Computed values

TaAs (I41md) was studied in DFT (r2SCAN), where its volume equals 17.3 Å³/atom. Within DFT (r2SCAN), MgAl10O16 (R3m) is found to have a rms displacement along one axis at 298 K (Mg) of 0.064 Å, a rms displacement along one axis at 298 K (Al) of 0.057 Å and a rms displacement along one axis at 298 K (O) of 0.062 Å.